[r2SCAN] BiPZr2 (No. 160): elastic constant (C11) = 180 GPa, elastic constant (C12) = 61.7 GPa, elastic constant (C13) = 84.0 GPa, elastic constant (C33) = 192 GPa, elastic constant (C44) = 92.7 GPa, elastic constant (C14) = -15.1 GPa
[r2SCAN] AgBaCd2 (No. 63): interband ε2 (3 eV) = 12, interband ε2 (5 eV) = 2.3
[r2SCAN+rVV10] La2PdPtSb2 (P3m1): reflectance (450 nm) = 42 %, reflectance (550 nm) = 44 %, reflectance (633 nm) = 54 %, reflectance (650 nm) = 55 %
[r2SCAN] Ag5Mg (No. 189): states at the Fermi level per eV per atom of its element (Ag 4d) = 0.033
[r2SCAN] NdRh2B2C (I4/mmm): electrons per atom (filled shells, C 2p) = 3.3, band centre from the Fermi level (filled shells, C 2p) = -4.12 eV
[r2SCAN+rVV10] Mn2SeTe2 (No. 166): sizes of spin moments (with spin-orbit coupling, Mn) = 4.09 μB, sizes of spin moments (with spin-orbit coupling, Te) = 0.18 μB, net spin moment (with spin-orbit coupling) = 8.04 μB per formula unit
[r2SCAN] SiSr2Zn (No. 38): colour CIELAB (L*) = 69, colour CIELAB (a*) = 4, colour CIELAB (b*) = 0.00, colour CIELAB (C*) = 4
[r2SCAN+rVV10] K2CdCl4 (Pbam): energy of formation = -1.94 eV/atom